First-principles data

## Mo/Ir(111) (single adatom, 3% biaxial tensile strain)
r2SCAN+rVV10 results
shortest distance to an Ir atom at the most stable adsorption site: 2.35 Å
height above the topmost atom of the clean surface at the most stable adsorption site: 1.54 Å
QTAIM (Bader) charge at the minimum-energy site: 0.86 e
adatom local spin magnetic moment, magnitude, by Hirshfeld analysis at the energetically most favourable site: 0.00 μB